Y2NbRu2 [C2/c] by the learned potential PET-MAD, at its own relaxed structure and not DFT's -> volume in a learned potential, at its own relaxed structure 21.47 Å³ per atom, formation energy in a learned potential, at its own relaxed structures -0.324 eV per atom, energy above rivals in a learned potential, at its own relaxed structures 59 meV per atom
KBaBiUO7 [Imma] by the learned potential PET-OMATPES, at its own relaxed structure and not DFT's -> volume in a learned potential, at its own relaxed structure 16.36 Å³ per atom, formation energy in a learned potential, at its own relaxed structures -2.478 eV per atom, energy above rivals in a learned potential, at its own relaxed structures 10 meV per atom